Calculated properties

r2SCAN+U gives the (010) surface of InMoO4 in Cmmm (ending in O over InMoO2, from the bulk band edges) a CBM depth below vacuum of 4.7 eV.
HSE06 predicts that a (111̄)-oriented triclinic C₁₂H₈Hg₂I₄N₆ surface in P1̄ (terminated by H (out of CH₃), with CH₂ (out of CH₃), 2 C, CN, CH, NI (out of HgNI), C, N, N, C, HgN (out of HgNI) and I beneath, from the bulk band edges) has a CBM depth below vacuum of 4.3 eV.
r2SCAN predicts that a (110)-oriented cubic barium stannate surface (terminated by half a plane of O, with BaSnO beneath, from the bulk band edges) has a CBM depth below vacuum of 5.2 eV. In experiments on BaSnO3 (Pm-3m), the electron affinity is 3.91 eV.
r2SCAN+rVV10 predicts that a (010)-oriented triclinic C₂₄H₂₂Na₂O₁₂P₄ surface in P1̄ (O-terminated, with H, H, C (out of CO) and O beneath, from the bulk band edges) has a CBM depth below vacuum of 3.6 eV.
r2SCAN+U predicts that a (301)-oriented monoclinic FeSbO₂F₂ surface in C2/c (FeSbO₂F₂-terminated, with FeSbO₂F₂ beneath, from the bulk band edges) has a CBM depth below vacuum of 5.5 eV.
r2SCAN+U gives a (100)-oriented triclinic CaLaFeSbO₆ surface in P1 (O-terminated, with O, O and CaLaFeSb beneath, from the bulk band edges) a CBM depth below vacuum of 2.3 eV.
r2SCAN predicts that the (110) surface of Sr(NO3)2 in Pa-3 (ending in half a plane of O over NO2, from the bulk band edges) has a CBM depth below vacuum of 3.8 eV.
r2SCAN gives a (112̄2)-oriented hexagonal HoHSe surface in P6̄m2 (terminated by half a plane of HoHSe, with HoHSe beneath, from the bulk band edges) (remark: 4f levels left out) a CBM depth below vacuum of 2.5 eV.
HSE06 predicts that a (110)-oriented tetragonal ordered Sr₀.₅Ca₀.₅MoO₄ surface in I4̄m2 (terminated by 2 O, with SrMo beneath, from the bulk band edges) has a CBM depth below vacuum of 3.2 eV.
r2SCAN+rVV10 gives a (110)-oriented tetragonal BaGaAlTe₄ surface in P4/nbm (terminated by half a plane of Ba, with Te beneath, from the bulk band edges) a CBM depth below vacuum of 2.8 eV.
HSE06 predicts that a (010)-oriented triclinic NiV₂Te₂O₁₀ surface in P1̄ (Te-terminated, with O beneath, from the bulk band edges) has a CBM depth below vacuum of 4.6 eV.
r2SCAN predicts that a (112̄0)-oriented rhombohedral Zn₂InSbO₆ surface in R3 (O-terminated, with 2 O beneath, from the bulk band edges) has a CBM depth below vacuum of 5.6 eV.
r2SCAN+rVV10 gives the (101) surface of Ba4P2O in I4/mmm (ending in BaO over Ba, from the bulk band edges) a CBM depth below vacuum of 1.3 eV.
r2SCAN predicts that a (001)-oriented monoclinic Na₃AlS₃ surface in P2₁/c (S-terminated, with Na beneath, from the bulk band edges) has a CBM depth below vacuum of 1.5 eV.
r2SCAN predicts that the (100) surface of Pb2ZrTiO6 in I4mm (ending in 2 O over Pb2ZrTiO2, from the bulk band edges) has a CBM depth below vacuum of 2.3 eV.
r2SCAN gives a (112)-oriented cristobalite-type boron phosphate surface in I4̄ (terminated by half a plane of O, with 2 O and BP beneath, from the bulk band edges) a CBM depth below vacuum of 2.2 eV.